Computed values

Compound & Case & Theory & d$_{min}$(C_ads···H_surf), nonbonded [Å] \\
\hline
1,3-butadiene adsorbed on hydroxylated α-Al2O3(0001), with 15.3 bridging OH per nm² & coverage 0.73 per nm², intact & r2SCAN+rVV10 & 2.37 \\